DFT results

Calculations on ZrNbSi [P3m1] with r2SCAN yield a resistivity times mean free path, ρλ (mean over directions) of 12.71 10⁻¹⁶ Ω m², a resistivity times mean free path, ρλ (in the basal plane) of 10.41 10⁻¹⁶ Ω m², a resistivity times mean free path, ρλ (along c) of 22.74 10⁻¹⁶ Ω m², a Poisson's ratio (Hill average) of 0.346, a longitudinal speed of sound in a polycrystal of 5.442 km/s and a transverse speed of sound in a polycrystal of 2.639 km/s.
With r2SCAN, we obtain for TiAgIr<sub>2</sub> [P4/mmm] a resistivity times mean free path, ρλ (mean over directions) of 10.18 10⁻¹⁶ Ω m², a resistivity times mean free path, ρλ (in the basal plane) of 8.985 10⁻¹⁶ Ω m², a resistivity times mean free path, ρλ (along c) of 13.84 10⁻¹⁶ Ω m², a Poisson's ratio (Hill average) of 0.300, a longitudinal speed of sound in a polycrystal of 5.117 km/s and a transverse speed of sound in a polycrystal of 2.735 km/s.
Calculations on ZrNbN [P3m1] with PBEsol yield a resistivity times mean free path, ρλ (mean over directions) of 27.42 10⁻¹⁶ Ω m², a resistivity times mean free path, ρλ (in the basal plane) of 30.23 10⁻¹⁶ Ω m², a resistivity times mean free path, ρλ (along c) of 23.12 10⁻¹⁶ Ω m², a Poisson's ratio (Hill average) of 0.300, a longitudinal speed of sound in a polycrystal of 6.750 km/s and a transverse speed of sound in a polycrystal of 3.608 km/s.
With PBEsol, we obtain for Li<sub>3</sub>Au [Fm-3m] (uniaxial strain ∥ [001]: +3%, transverse dimensions constant) (remark: doubtful: the differences between the cells may be largely numerical noise or rounding) a resistivity times mean free path, ρλ (mean over directions) of 12.33 10⁻¹⁶ Ω m², a resistivity times mean free path, ρλ (in the basal plane) of 12.29 10⁻¹⁶ Ω m² and a resistivity times mean free path, ρλ (along c) of 12.42 10⁻¹⁶ Ω m².
Calculations on AgLa [Pm-3m] with r2SCAN yield a resistivity times mean free path, ρλ (mean over directions) of 12.24 10⁻¹⁶ Ω m².
With PBEsol, we obtain for TaNbC [P3m1] a resistivity times mean free path, ρλ (mean over directions) of 27.09 10⁻¹⁶ Ω m², a resistivity times mean free path, ρλ (in the basal plane) of 28.50 10⁻¹⁶ Ω m², a resistivity times mean free path, ρλ (along c) of 24.64 10⁻¹⁶ Ω m², a Poisson's ratio (Hill average) of 0.288, a longitudinal speed of sound in a polycrystal of 6.041 km/s and a transverse speed of sound in a polycrystal of 3.299 km/s.
Calculations on Ti2RuMo [P4/mmm] with PBEsol yield a resistivity times mean free path, ρλ (mean over directions) of 6.768 10⁻¹⁶ Ω m², a resistivity times mean free path, ρλ (in the basal plane) of 6.221 10⁻¹⁶ Ω m², a resistivity times mean free path, ρλ (along c) of 8.213 10⁻¹⁶ Ω m², a Poisson's ratio (Hill average) of 0.326, a longitudinal speed of sound in a polycrystal of 6.204 km/s and a transverse speed of sound in a polycrystal of 3.153 km/s.
Calculations on ordered Ta<sub>0.5</sub>Nb<sub>0.5</sub>C [P-3m1] with PBEsol yield a resistivity times mean free path, ρλ (mean over directions) of 10.94 10⁻¹⁶ Ω m², a resistivity times mean free path, ρλ (in the basal plane) of 13.21 10⁻¹⁶ Ω m², a resistivity times mean free path, ρλ (along c) of 8.137 10⁻¹⁶ Ω m², a Poisson's ratio (Hill average) of 0.265, a longitudinal speed of sound in a polycrystal of 7.020 km/s and a transverse speed of sound in a polycrystal of 3.972 km/s.
Calculations on NiAgCu2 [P4/mmm] with r2SCAN yield a resistivity times mean free path, ρλ (mean over directions) of 9.180 10⁻¹⁶ Ω m², a resistivity times mean free path, ρλ (in the basal plane) of 9.538 10⁻¹⁶ Ω m², a resistivity times mean free path, ρλ (along c) of 8.540 10⁻¹⁶ Ω m², a Poisson's ratio (Hill average) of 0.357, a longitudinal speed of sound in a polycrystal of 4.796 km/s and a transverse speed of sound in a polycrystal of 2.263 km/s.
With PBEsol, we obtain for ZrHfCN [P4/mmm] a resistivity times mean free path, ρλ (mean over directions) of 11.32 10⁻¹⁶ Ω m², a resistivity times mean free path, ρλ (in the basal plane) of 11.73 10⁻¹⁶ Ω m², a resistivity times mean free path, ρλ (along c) of 10.57 10⁻¹⁶ Ω m², a Poisson's ratio (Hill average) of 0.203, a longitudinal speed of sound in a polycrystal of 7.137 km/s and a transverse speed of sound in a polycrystal of 4.358 km/s.
With PBEsol, we obtain for TiRu<sub>2</sub>Ta [P4/mmm] a resistivity times mean free path, ρλ (mean over directions) of 9.536 10⁻¹⁶ Ω m², a resistivity times mean free path, ρλ (in the basal plane) of 9.854 10⁻¹⁶ Ω m², a resistivity times mean free path, ρλ (along c) of 8.957 10⁻¹⁶ Ω m², a Poisson's ratio (Hill average) of 0.356, a longitudinal speed of sound in a polycrystal of 5.475 km/s and a transverse speed of sound in a polycrystal of 2.587 km/s.
Calculations on HfNbC<sub>2</sub> [P4/mmm] (superlattice period 1 + 1) with PBEsol yield a resistivity times mean free path, ρλ (mean over directions) of 9.994 10⁻¹⁶ Ω m², a resistivity times mean free path, ρλ (in the basal plane) of 10.53 10⁻¹⁶ Ω m², a resistivity times mean free path, ρλ (along c) of 9.067 10⁻¹⁶ Ω m², a Poisson's ratio (Hill average) of 0.202, a longitudinal speed of sound in a polycrystal of 7.318 km/s and a transverse speed of sound in a polycrystal of 4.474 km/s.